Sr$_{3}$AsSb (Pmmn) by r²SCANh+SOC -> computed smallest direct gap 1.595 eV
LiAuH$_{2}$ (R$\bar{3}$m), +3% strain along [0001], no Poisson relaxation by HSE06 -> computed band gap 1.0 eV
ordered In$_{0.5}$Al$_{0.5}$P$_{0.75}$As$_{0.25}$ (P$\bar{4}$m2), ε_[110] = +1.5%, uniaxial by GFN1-xTB (tight binding) (remark: without LO-TO splitting) -> highest zone-center phonon 365 cm-1
MgPtP (P$\bar{6}$m2) by LDA -> formation energy -0.7 eV/atom
Hf$_{2}$TaCN (R3m), same cell size and shape as Hf$_{2}$ZrCN by r²SCAN -> resistivity at 300 K 36 μΩ cm
IrPtAl$_{4}$ (C2/m) by r²SCAN -> density 9.574 g/cm³, mean distance to the nearest neighbour 2.624 Å, lattice constant a 8.477 Å, lattice constant b 3.697 Å, lattice constant c 5.840 Å, β of the conventional cell 110.2 °
TiZr$_{2}$Si$_{2}$ (P4/mbm) by PBEsol -> formation energy -0.9 eV/atom
ordered Hf$_{0.25}$Zr$_{0.75}$IrAs (P$\bar{4}$3m) by BEEF-vdW (remark: doubtful: the gap is so narrow that the bands may be crossed or inverted) -> computed band gap 0.1 eV